Computed values

rhombohedral cesium indium sulfide (CsInS₂) (space group R3̄m, rhombohedral); PBEsol; theoretical VBM–CBM gap: 1.9 eV
monoclinic hafnium zirconium sulfide (HfZr₄S₁₀) (space group C2/m, monoclinic); HSE06; theoretical VBM–CBM gap: 1.7 eV
orthorhombic Al2 As1 Sb1 (space group Pmn2₁, orthorhombic), on the lattice of Ga2AsSb; PBEsol+D3(BJ); theoretical VBM–CBM gap: 0.8 eV
cubic indium nitride (space group F4̄3m, cubic), -2.4% uniaxial strain along [111]; HSE06; theoretical VBM–CBM gap: 0.4 eV [experimental value: unstrained InN (zincblende, F-43m): band gap = 0.61 eV (direct)]